Compound	Space group	Theory	Remark	ΔE relative to the R32 configuration [meV per atom]
GaAlO$_3$	R3	LDA	doubtful: it includes the strain energy of another functional's geometry	-2.457